Calculated properties

formula	symmetry	case	method	remark	result
standard-density a-SiO2 network prepared by the bond-switch technique	-	reaction Si-O + NH3 → Si-NH2 + H-O of one molecule with one Si-O bond, at one 1.61 Å bond picked as typical, with the attacked Si bonded to 4 O, and the leaving O to 2 Si at an angle of 132° to the bond	PBE0-D3(BJ) on r2SCAN+rVV10 geometries	the glass is a bond-switching model	calculated gap of the cell at Γ (before the molecule comes) 8.31 eV; calculated gap of the cell at Γ (with the molecule beside it, before it reacts) 6.60 eV
P + Au system (two neutral atoms in free space)	-	lowest electronic state found, head-on collision, by centre-of-mass energy	scalar-relativistic ωB97M-V	not checked against measurements	distance of closest approach (at 1000 eV) 0.588 Å; distance of closest approach (at 3000 eV) 0.4126 Å
bare molybdenum(110)	-	inhibitor layer of 1,3-diisopropylimidazol-2-ylidene (bound by IiPr → C9H15N2* + ½ H2), 1.54 nm² cell	optB88-vdW//r2SCAN+rVV10	r2SCAN+rVV10 missed its lab check on layers' densities and losses; its electronic state is in doubt	reaction energy per added molecule (from 2 to 2.6 per nm²) 0.98 eV
a-InGaZnO4 (cooling rate 3 K/ps)	-	O atom (bonded to 1 In and 2 Ga; to 2 In and 1 Ga without the defect; 2.89 Å from the defect) at an O vacancy (charge 0; the missing O was bonded to 1 Ga and 2 Zn; nearest metals Ga at 1.4 Å, Zn at 1.8 Å, Zn at 1.9 Å, Ga at 2.9 Å and Ga at 3.0 Å)	DFT (r2SCAN)	not checked against measurements; a learned potential made the glass; with the core hole its sign may differ	initial-state O 1s binding-energy shift (relative to its element's mean in the defect-free film) -0.31 eV; initial-state O 1s binding-energy shift (relative to the same atom without the defect) 0.18 eV
gas-phase dissociative ionization e⁻ + AlMe(nBu) → AlMe + nBu⁺ (rearranged) + 2 e⁻	-	-	ωB97M-V//ωB97X-D3(BJ)	not checked against measurements	thermochemical threshold energy at 0 K 8.50 eV
TiCl4 on the unpassivated (111) face of bixbyite-phase In2O3	-	coverage 0.56 per nm², intact	HSE06-D3//r2SCAN+rVV10	not checked against measurements; partly dissociated, with a bond stretched by over 18%; at best metastable, as a reacted form is lower in r2SCAN+rVV10; a bond of the surface opens	adsorption energy (negative if bound) -2.76 eV
MoSi2	I4/mmm	isolated 0.78 nm thick (001) slab, 6 atomic layers, both faces Si-terminated and cut 1.29 Å above the next Mo layer, with 9.7 O atoms/nm² adsorbed in an ordered layer on the top face	DFT (r2SCAN)	this method missed its lab check on elements' work functions; partly reconstructed from the ideal cut	work function (mean of the top and bottom faces) 4.82 eV
reactant complex of the gas-phase ligand exchange CuCl + SiH3N(CH3)2 → Cu(N(CH3)2) + SiH3Cl	-	singlet	r2SCAN-D4//ωB97X-D3(BJ)	not checked against measurements	enthalpy at 298 K relative to the separated reactants -179.7 kJ/mol
an extra Cu atom in amorphous W4N	-	relaxed from the largest voids, mean over sites	RPBE on r2SCAN geometries	the same calculation in r2SCAN missed its lab check; a learned potential made the glass; the glass settled further at some sites; single hops understate the barrier to diffusion	barrier of the easiest single hop 1.43 eV; solution energy at the easiest hop's saddle (against bulk Cu) 2.67 eV
NiHfSi	Pnma	r2SCAN structure, axes b < a < c	r2SCAN + Boltzmann transport with a constant mean free path	this method missed its lab check; a component's sign depends on the scattering that is assumed; the bands' parts of the mean Hall coefficient nearly cancel, so unequal scattering could change even its sign	ordinary weak-field Hall coefficient at 295 K (negative if electron-like) (field along a) -163 ×10⁻¹⁰ m³/C; ordinary weak-field Hall coefficient at 295 K (negative if electron-like) (field along b) -2.51 ×10⁻¹⁰ m³/C; ordinary weak-field Hall coefficient at 295 K (negative if electron-like) (field along c) 58.9 ×10⁻¹⁰ m³/C; ordinary weak-field Hall coefficient at 295 K (negative if electron-like) (averaged over directions) -35.6 ×10⁻¹⁰ m³/C
bare α-Al2O3(0001)	-	S atom (in SH; bonded to H, and to Al of the surface) of reacted H2S (split into SH (on Al) and H (on O)), coverage 0.73 per nm²	PBEsol ΔSCF on r2SCAN+rVV10 geometries	not checked against measurements; other products may be lower	core-level S 2p3/2 binding-energy shift (relative to S bonded to 2 H in gaseous H2S) -3.17 eV
gaseous [InH3]2	-	name: indium trihydride dimer	binary-encounter-Bethe (BEB) theory on Hartree-Fock orbitals with an ωB97M-V threshold	not checked against measurements	electron-impact ionization rate coefficient (Maxwellian electrons, kT = 2 eV) 2.5e-16 m³/s; electron-impact ionization rate coefficient (Maxwellian electrons, kT = 3 eV) 2.2e-15 m³/s; electron-impact ionization rate coefficient (Maxwellian electrons, kT = 5 eV) 1.5e-14 m³/s; electron-impact ionization rate coefficient (Maxwellian electrons, kT = 10 eV) 7.4e-14 m³/s